First-principles data

- otherwise H-passivated Ge(110) surface, reaction F* + H* → HF(g) (recombinative desorption) at two bonded surface atoms (Ge-F and Sn-H), 1.36 nm² simulation cell: transition-state theory on rev-vdW-DF2//r2SCAN+rVV10 (remark: r2SCAN+rVV10 missed its lab check on barriers) log10 of the rate constant in s⁻¹ at 300 °C -1.6, log10 of the rate constant in s⁻¹ at 400 °C 0.6, log10 of the rate constant in s⁻¹ at 500 °C 2.2
- α-cristobalite SiO2(101) with 4.9 single silanols per nm², etch step (*NH)(*O)2SiF + HF(g) + H2O(g) → (*NH)(*O)SiF2 + *OH + H2O(g) (HF breaking the Si-O back bond, with H2O as the proton's relay; NH in place of one of the site's O neighbours), 1.63 nm² cell: transition-state theory on r2SCAN+rVV10 (remark: this method missed its lab check on barriers; the products lie above the transition state) common logarithm of the rate coefficient in s⁻¹ for crossing the barrier from the adsorbed state at 25 °C -10.5, common logarithm of the rate coefficient in s⁻¹ for crossing the barrier from the adsorbed state at 250 °C -1.1, common logarithm of the rate coefficient in s⁻¹ for crossing the barrier from the adsorbed state at 600 °C 3.9
- otherwise H-passivated Si(001)-2×1 surface with rebonded SB steps, reaction SiH2Cl2(g) → SiH2Cl* + Cl* (dissociative adsorption) at two neighbouring rebonded atoms at a step's foot (bare Si and bare Si), 4.73 nm² simulation cell: transition-state theory on HSE06-D3(BJ)//r2SCAN+rVV10 (remark: r2SCAN+rVV10 missed its lab check on barriers; a lower path may exist) log10 of the rate coefficient in s⁻¹ for crossing the barrier out of the adsorbed state at 800 °C 11.3, log10 of the rate coefficient in s⁻¹ for crossing the barrier out of the adsorbed state at 1000 °C 11.4
- Pd(111) with 1.0 Br per nm² on its terrace, etch step *PdBr + *Br → PdBr2(g) (the Pd is an adatom, and takes Br from the terrace), 1.05 nm² cell: transition-state theory on r2SCAN+rVV10 (remark: not checked against measurements; a higher saddle may lie on the way; another form of the site takes a further ligand with no barrier; r2SCAN+rVV10's magnetism here may be an artefact; the products lie above the transition state; the saddle may be that of another motion) log10 of the rate constant for crossing the barrier (in s⁻¹) at 25 °C 11.7, log10 of the rate constant for crossing the barrier (in s⁻¹) at 250 °C 12.0, log10 of the rate constant for crossing the barrier (in s⁻¹) at 600 °C 12.1